DFT results

When a single Co adatom on the Ta(110) surface whose outermost layer is one-quarter In is calculated with GGA-PBEsol (remark: not checked against measurements; functionals disagree on its spin; the added element's arrangement is assumed), the hopping barrier along the easiest diffusion direction is 1.445 eV and the exchange diffusion barrier with a surface atom is 0.775 eV.
When the wet-etch step in which HF in water breaks the Si-Ge bond of the SiGe cluster model SiH(GeH3)F-GeH3 (with 3 extra explicit water molecules and 1 M etchant, via an associative route) is calculated with r2SCAN-D4/SMD//B3LYP-D4 (remark: this method missed its lab check), the Gibbs free energy of the product complex relative to the separated reactants at 25 °C is -58.1 kJ mol⁻¹.
When Hg_Ga in monoclinic Ga2O3 (Ga site type: 6 × O at mean 2.00 Å, spin polarization 1 μB at q = 0 and 0 μB at q = -1) is calculated with DD-r2SCAN (remark: such values missed their lab check), the relaxation energy in charge state 0, from the equilibrium geometry of charge state -1 is 0.99 eV, the HR factor, q = 0, starting at the q = -1 geometry is 30, the effective vibrational energy ħΩ of the charge 0 state along the 0/-1 configuration coordinate is 26 meV, the relaxation energy in charge state -1, from the equilibrium geometry of charge state 0 is 1.12 eV, the HR factor, q = -1, starting at the q = 0 geometry is 36 and the effective vibrational energy ħΩ of the charge -1 state along the 0/-1 configuration coordinate is 26 meV.
When the gas-phase dissociation Zr(tBu)Cl3 → Zr(tBu)Cl2 + Cl is calculated with ωB97M-V//ωB97X-D3(BJ) (remark: not checked against measurements), the bond dissociation energy (BDE) at 0 K is 5.05 eV.
We ran transition-state theory on ωB97M-V//r2SCAN+rVV10 on the reaction Mo(CO)6 → Mo(CO)5* + CO at a full inhibitor layer of butylamine (bound by BuNH2 + OH* → C4H10N* + H2O; 3.6 per nm²) on non-crystalline Al2O3 with 7.2 surface OH groups per square nanometer (1.11 nm² periodic slab, gas held at 10 Pa) (remark: not checked against measurements; an unconfirmed saddle; one patch of a glass that a learned potential made; the separated products may be too high; the slab has a lower form; with estimated vibrations) and found that its log10 of the net rate per site in s⁻¹ at 150 °C, for this reaction in the absence of competing ones is -10.6, its log10 of the net rate per site in s⁻¹ at 250 °C, for this reaction in the absence of competing ones is -8.8 and its log10 of the net rate per site in s⁻¹ at 350 °C, for this reaction in the absence of competing ones is -7.6.
When the reaction dmbd* + O* → CH3C(CH)C(CH2)CH3* + OH* on Ru(10-15) (dmbd: 2,3-dimethylbutadiene) is calculated with harmonic transition-state theory on RPBE//rev-vdW-DF2, the log10 of the forward rate constant in site⁻¹ s⁻¹ at 200 °C and unit coverages is -8.2, the log10 of the forward rate constant in site⁻¹ s⁻¹ at 300 °C and unit coverages is -4.6, the log10 of the forward rate constant in site⁻¹ s⁻¹ at 400 °C and unit coverages is -2.1 and the log10 of the site-normalized backward rate constant in s⁻¹ at unit coverages, 300 °C is 1.7.
When MeSO3H adsorbed on amorphous Si3N4 with 4.3 NH2 and 4.3 NH per nm² (non-dissociative adsorption, θ = 0.86 nm⁻²) is calculated with r2SCAN+rVV10 (remark: not checked against measurements; one small patch, and a learned potential made the glass; the surface is metastable, as it has a lower form; at best metastable, as a reacted form is lower in r2SCAN+rVV10), the E_slab+ads − E_slab − E_ads,free is -0.66 eV.
When an O atom (bonded to 1 In, 1 Ga and 1 Zn; 1.59 Å from the defect) at interstitial H (charge +1; as a hydroxyl; nearest metals Zn at 2.5 Å, In at 2.6 Å, Ga at 2.7 Å, In at 2.8 Å and Zn at 2.9 Å) in amorphous oxide with a metal composition of In:Ga:Zn = 1:1:4 is calculated with LAK on r2SCAN geometries (remark: such values missed their lab check; a learned potential made the glass), the ¹⁷O quadrupole coupling C_Q (eQV_zz/h) is -3.22 MHz.
When a single N2 molecule on freestanding graphene with a pore formed by removing one six-carbon ring and substituting N for the 6 edge atoms is calculated with transition-state theory on RPBE-D3(0) on r2SCAN+rVV10 geometries (remark: not checked against measurements; rough, by a factor of ten or more; no tunnelling), the log₁₀ of the per-pore translocation rate in s⁻¹ from gas at 25 °C and 1 bar is -3.9 and the log₁₀ of the per-pore translocation rate in s⁻¹ from gas at 400 °C and 1 bar is 1.4.
When random vacancies on the Ni sublattice of Ni5Al3 intermetallic (space group Cmmm) (concentration 10% on the nickel sublattice, 6.2 per 100 sites overall) is calculated with r2SCAN on PBEsol geometries (remark: a cell changed shape, which a film might not allow), the density of states at the Fermi level is 0.47 states/(eV atom).
We ran HISS on an O vacancy in amorphous In-Ga-Zn oxide (In:Ga:Zn = 3:2:1) (174-atom sample no. 1) (remark: a learned potential made the glass; not checked against measurements) and found that its energy of the conduction band minimum relative to the (+2/0) transition level, between each charge state's most favourable site is 0.05 eV.
When cyclo[CH2CH2CH2CHCH] adsorbed on Mo(110) is calculated with optB88-vdW//rev-vdW-DF2 (remark: the same calculation in rev-vdW-DF2 missed its lab check on binding energies), the free energy of adsorption with harmonic vibrational contributions at 200 °C and 10 Pa is -0.44 eV, the free energy of adsorption with harmonic vibrational contributions at 300 °C and 10 Pa is -0.16 eV and the free energy of adsorption with harmonic vibrational contributions at 400 °C and 10 Pa is 0.12 eV.
When the CH2CHCHCHO* + O* → CH2CHCHCO* + OH* step on the (111) surface of Rh is calculated with rev-vdW-DF2 (remark: not checked against measurements), the ΔE of reaction with adsorbates at infinite separation is -0.03 eV.
We ran transition-state theory on rev-vdW-DF2//r2SCAN+rVV10 on MoO2Cl2 adsorbed on a full inhibitor layer of hexamethyldisilazane (bound by SiMe3(NHSiMe3) + H* → SiC3H9* + SiC3H11N; 2.8 per nm²) on non-crystalline SiO2 with 4.1 surface OH groups per square nanometer (1.45 nm² periodic slab, gas held at 10 Pa) (remark: not checked against measurements; one patch of a glass that a learned potential made; the slab has a lower form; with estimated vibrations) and found that its log10 of the equilibrium fractional coverage by the intact molecule at 400 °C, ignoring reactions is -10.9.
We ran GGA-PBEsol on a perovskite SrHfO3 supercell of 8 formula units with 1 Hf replaced by Ga and another 1 by Nb (lowest arrangement found, stress-free, space group P-1, pseudocubic axes a ≤ b ≤ c, single domain at 0 K and fixed strain) (remark: the same calculation in r2SCAN+rVV10 missed its lab check) and found that its average static permittivity ⟨εs⟩ is 35.8, its static εr (E ∥ a) is 36.2, its static relative permittivity along the b axis is 33.9 and its c-axis static dielectric constant is 37.2.
We ran B2GP-PLYP-D3(BJ)//ωB97X-D3(BJ) on gaseous PdF4 (name: palladium tetrafluoride) (remark: not checked against measurements; a ground state's spin is unsure) and found that its ionization energy (adiabatic, cation in loosely held pieces) is 13.59 eV.
We ran ωB97M-V//ωB97X-D3(BJ) on the gas-phase ion-pair formation e⁻ + GeMe3(NCO) → GeMe3⁺ + NCO⁻ + e⁻ (remark: not checked against measurements) and found that its reaction threshold energy from thermochemistry at 0 K is 7.27 eV.
We ran r²SCAN on P42/mnm SnO2 with [Cl_O] = 1.7×10²¹ cm⁻³ (3.12% of O sites) (periodically repeated neutral impurities of C2v symmetry, r2SCAN lattice of the pure host, spin-orbit coupling not included) (remark: not checked against measurements; another form is close in energy, and other methods may prefer it) and found that its Fermi energy measured from the bottom of the conduction band is 1.547 eV.
We ran ωB97M-V//ωB97X-D3(BJ) on the gas-phase dissociation Ta(NtBu)Br2 → Ta(NtBu)Br + Br (remark: not checked against measurements; a ground state's spin is unsure; spin-contaminated) and found that its bond dissociation energy (BDE) at 0 K is 4.55 eV.
We ran PBE0-D3(BJ)/SMD//B3LYP-D4 with no outer waters and a literature proton hydration energy on the formation of the [Zn(C3H2O4)(OH)(H2O)3]⁻ anion by H⁺ release from aqueous [Zn(C3H2O4)(H2O)4] (ligand, in any protonation state: malonate) (remark: the same calculation in ωB97M-V/SMD missed its lab check; the method's mean absolute error on like measurements is 4.1 log units) and found that its acidity constant pK_a at 25 °C is 13.6.
When polar orthorhombic Pca2₁ HfO2 with Y on an Hf site paired with a vacant O site at the 180° domain wall on (010) (with the tetragonal pattern reversed and the polar layers in register, which is locally Pbca, charge +1, defect at (0, 0, 0) and (0.25, -0.25, -0.25) of the non-polar parent's cell, 3-fold O site, one defect per 53 Å² of wall, wall moving with oxygen staying in its cation tetrahedron) is calculated with r2SCAN+rVV10 (remark: not checked against measurements), the barrier to domain-wall motion in the defect-free reference, same wall area is 2.124 eV.
When a threefold-coordinated C atom (Si_3≡C•) near the interface of SiO2 on polar 4H-SiC faces (0.8 Å into the 4H-SiC from interface 2, the C face, (000-1), of 4H-SiC against SiO2, total charge 0, reaction: C-H + H2O → C-OH + H2) is calculated with HSE06 + transition-state theory with a kT/h prefactor (remark: one path at one site in one model; an end point may not be fully relaxed; the reactants have a lower arrangement; not checked against measurements), the lg(kf/s⁻¹), ZPE-corrected, at 125 °C is -63.3 and the lg(kf/s⁻¹), ZPE-corrected, at 400 °C is -31.9.
When a pair of neutral He and Ta atoms in vacuum (pair energy minus the sum of the isolated-atom energies, lowest state found) is calculated with scalar-relativistic PBE0 (remark: not checked against measurements; lacks spin-orbit coupling, which matters here), the interaction energy at a separation of 2 Å is 0.446 eV, the interaction energy at a separation of 2.2 Å is 0.325 eV, the interaction energy at a separation of 2.4 Å is 0.234 eV, the interaction energy at a separation of 2.6 Å is 0.161 eV, the interaction energy at a separation of 2.8 Å is 0.105 eV and the interaction energy at a separation of 3 Å is 0.065 eV.
When P42/nmc-phase ZrO2 with 12.5% Al and 6.25% Si cation substitution, compensated by vacancies on 3.12% of the O sites (fully relaxed Zr26Al4Si2O62 supercell, one special quasi-random structure) is calculated with r2SCAN+rVV10 (remark: not checked against measurements), the shortest edge length of the pseudo-cubic unit cell is 5.008 angstrom, the intermediate pseudocubic lattice parameter is 5.022 angstrom and the longest cell edge in the pseudocubic setting is 5.177 angstrom.
We ran LAK ΔSCF on r2SCAN geometries on an O atom (neighbours In at 2.11 Å (which has 6 O), In at 2.12 Å (4 O), In at 2.20 Å (5 O), In at 2.20 Å (6 O); 2.68 Å from the defect) at an O vacancy holding one H (charge +1; as H on metal; the missing O was bonded to 4 In; nearest metals In at 2.2 Å, In at 2.2 Å, In at 2.3 Å, In at 2.3 Å and In at 3.4 Å) in amorphous oxide with a metal composition of In:Ga:Zn = 10:1:1 (remark: not checked against measurements; a learned potential made the glass; without the cell's charged background, about 0.2 eV higher per unit of positive charge) and found that its O 1s XPS binding energy shift vs. the mean over O atoms in the defect-free film is 0.21 eV.
We ran HSE06 (partly with r2SCAN force constants) + T-matrix and Boltzmann transport on Ge on Si's site in 3C-SiC (space group F-43m) (neutral, 1e20 defects/cm³) (remark: the same calculation in r2SCAN missed its lab check; may not be converged in the phonon mesh) and found that its lattice thermal conductivity (T = 300 K, boundary mean free path Λb = 20 nm) is 32.2 W/(m K), its lattice thermal conductivity (T = 300 K, boundary mean free path Λb = 100 nm) is 73.7 W/(m K) and its lattice thermal conductivity (T = 300 K, boundary mean free path Λb = 1000 nm) is 132 W/(m K).
When SiCl4 adsorption on GaN(0001) with F coverage of three quarters relative to the top Ga atoms (non-dissociative adsorption, θ = 0.95 nm⁻²) is calculated with ωB97M-V//r2SCAN+rVV10 (remark: not checked against measurements; partly dissociated, with a bond stretched by over 18%; the slab has an unscreened polarization field; at best metastable, as a reacted form is lower in r2SCAN+rVV10; a bond of the surface opens), the E_slab+ads − E_slab − E_ads,free is -1.03 eV.
When the gas-phase oxidative addition of HI to Pt(CH2CHCH2)2 to form PtH(CH2CHCH2)2I is calculated with ωB97X-D3(BJ), the activation entropy at 298 K and 1 bar relative to the separated reactants on the singlet surface is -141.3 J/(mol K) and the ZPE correction to the singlet barrier height measured from the isolated reactants is 5.0 kJ mol⁻¹.
When polar orthorhombic (space group No. 29) ZrO2 with Al on 6.25% of cation sites, compensating V_O on 1.56% and uncompensated V_O on 1.56% of O sites (no applied stress, one quasirandom Zr30Al2O62 supercell, single-domain homogeneous reversal by way of the T phase (P4_2/nmc)) is calculated with r²SCAN (remark: the same calculation in r2SCAN+rVV10 missed its lab check; real films switch at far lower fields), the intrinsic Ec from the steepest slope of the path (forward) is 9.4 MV/cm and the intrinsic coercive field for backward switching, from the steepest slope of the energy path is 3.1 MV/cm.
When SiMe2(NMe2)2 adsorbed on bare θ-TaN(0001), ending in Ta (coverage 1.12 per nm², reacted: split into SiC4H12N (on Ta) and C2H6N (on Ta), 1 Si-N bond opened) is calculated with rev-vdW-DF2 (remark: the same calculation in r2SCAN+rVV10 missed its lab check; the surface is metastable, as it has a lower form; other products may be lower), the energy change on reactive adsorption of the gas-phase molecule (negative if exothermic) is -2.92 eV.
We ran ωB97M-V//ωB97X-D3(BJ) on e + RuBr2(CO)4 → CO + RuBr2(CO)3+ + 2e (dissociative ionization, gas phase) (remark: not checked against measurements) and found that its reaction threshold energy from thermochemistry at 0 K is 10.09 eV.
When α-PbO2-type TiO2 with 1 Ba and 2 Ta both substituting for Ti per 8 formula units (lowest-energy configuration found, zero stress) is calculated with HSE06 on r2SCAN+rVV10 geometries (remark: the same calculation in r2SCAN+rVV10 missed its lab check; the rutile cell is probably only metastable; the rutile cell is partly reconstructed; the α-PbO2-type cell is partly reconstructed; these methods wrongly put other TiO2 phases below rutile; the α-PbO2-type cell's phonons weren't tested), the energy relative to rutile is -48.8 meV per formula unit.